r2SCAN+rVV10 predicts that the reaction SiH3(NSi2H6) → SiH3* + NSi2H6* at a full inhibitor layer of butanethiol (bound by BuSH → C4H9S* + ½ H2; 6.1 per nm²), less one molecule per cell, on bare W(110) slab (1.48 nm² supercell) (remark: not checked against measurements; other bonds change too; the inhibitors move aside, over an unknown barrier; the reference layer relaxed to a lower form; the top may be a constrained point on the way into the layer) has an E$_{TS}$ − E(separated reactants) of 0.36 eV and a shift of the transition-state energy by the inhibitor, inhibited less uninhibited surface, each at its best site of 6.70 eV.

ωB97M-V//r2SCAN+rVV10 gives the reaction O-H* + Hf(NMe2)4 → O-Hf(NMe2)3* + HNMe2 (Hf(NMe2)4 = tetrakis(dimethylamido)hafnium) at a full inhibitor layer of phenylphosphonic acid (bound by PhPO3H2 + OH* → PC6H5O3* + H* + H2O; 3.3 per nm²), less one molecule per cell, on amorphous HfO$_2$ surface with an OH density of 6.7 nm⁻² (1.19 nm² supercell) (remark: not checked against measurements; one patch of a glass that a learned potential made) an E$_{TS}$ − E(separated reactants) of -0.73 eV, an activation barrier from the adsorbed state of 0.44 eV, a shift of the transition-state energy by the inhibitor, inhibited less uninhibited surface, each at its best site of 1.40 eV, an energy change of reaction from isolated reactants to adsorbed products of -2.03 eV and a ΔE$_r$ for non-interacting reactants going to non-interacting products of -2.95 eV.

r2SCAN+rVV10 predicts that the reaction [C6H15O3Si]* + HfCp2Me2 → Me* + [C6H15O3Si]Hf(C5H5)2Me* (HfCp2Me2 = bis(cyclopentadienyl)dimethylhafnium) at a full inhibitor layer of trimethoxy(propyl)silane (bound by Si(nPr)(OMe)3 → SiC6H15O3* + ½ H2; 1.9 per nm²), less one molecule per cell, on bare Ru(0001) slab (1.57 nm² supercell) (remark: not checked against measurements; from a constrained structure, not a true saddle) has an E$_{TS}$ − E(separated reactants) of 0.14 eV and an activation barrier from the adsorbed state of 1.75 eV.

rev-vdW-DF2//r2SCAN+rVV10 predicts that the reaction Mo(CO)6 → Mo(CO)5* + CO* at a full inhibitor layer of trichloro(propyl)silane (bound by Si(nPr)Cl3 → SiC3H7Cl2* + Cl*; 1.7 per nm²), less one molecule per cell, on bare TiN(100) surface (1.78 nm² supercell) (remark: not checked against measurements; its electronic state is in doubt) has an E$_{TS}$ − E(separated reactants) of -0.11 eV, an activation barrier from the adsorbed state of 0.89 eV, a shift of the transition-state energy by the inhibitor, inhibited less uninhibited surface, each at its best site of 0.46 eV and an energy change of reaction from isolated reactants to adsorbed products of -0.37 eV.

r2SCAN+rVV10 gives the reaction O-H* + MoO2Cl2 → O-MoO2Cl* + HCl at a full inhibitor layer of phenylphosphonic acid (bound by PhPO3H2 + OH* → PC6H6O3* + H2O; 3.4 per nm²) on amorphous SiO$_2$ surface with an OH density of 4.1 nm⁻² (1.45 nm² supercell) (remark: not checked against measurements; a higher saddle may lie on the way; a surface atom is drawn up, over an unknown barrier; an unconfirmed saddle; one patch of a glass that a learned potential made; the slab has a lower form) an E$_{TS}$ − E(separated reactants) of 1.17 eV and an activation barrier from the adsorbed state of 2.29 eV.

r2SCAN+rVV10 predicts that the reaction Ru(EtCp)(dmpd) → C14H19Ru* + H* (by C-H scission; Ru(EtCp)(dmpd) = (2,4-dimethylpentadienyl)(ethylcyclopentadienyl)ruthenium) at a full inhibitor layer of butanethiol (bound by BuSH → C4H9S* + ½ H2; 6.1 per nm²) on bare Cu(111) slab (1.48 nm² supercell) (remark: not checked against measurements; a surface atom is drawn up, over an unknown barrier; from a constrained structure, not a true saddle; includes a rearrangement of the surface; the inhibitors move aside, over an unknown barrier) has an E$_{TS}$ − E(separated reactants) of 4.13 eV, an activation barrier from the adsorbed state of 4.56 eV and a shift of the transition-state energy by the inhibitor, inhibited less uninhibited surface, each at its best site of 4.21 eV.